DFT results

| Formula | Space group | Functional | Mean atomic volume [A^3/atom] |
|---|---|---|---|
| In7V4Se14 | P3 | r2SCAN | 28.4 |